First-principles data

| crystal | case | functional | remark | quadrupole coupling C_Q of ⁷¹Ga [MHz] |
|---|---|---|---|---|
| amorphous InGaZnO4 (a-InGaZnO4) | Ga atom (bonded to 4 O at 1.83 to 1.87 Å), pristine structure from quench run 7 | r2SCAN with semicore states | such values missed their lab check; a learned potential made the glass | -14.1 |